Si0.5Ge0.5(100)-(2×1), with one H on each dimer atom, etch step F2(g) → F (on a further Si) + F (on the site's own Si and its neighbour Ge), with the surface's Si-Ge (the named bond) parted (the first reaction of F2 near the Si-Ge dimer bond of (*Ge)(*GeH)(*Si)SiH), starting geometry around one Si atom: bonds of 1.49 Å (Si-H), 2.36 Å (Si-Si), 2.40 and 2.45 Å (Si-Ge), in a cell of 1.22 nm²; r2SCAN+rVV10 (remark: not checked against measurements; one random arrangement of the alloy); reaction energy (from the separated reactants to the product) -6.00 eV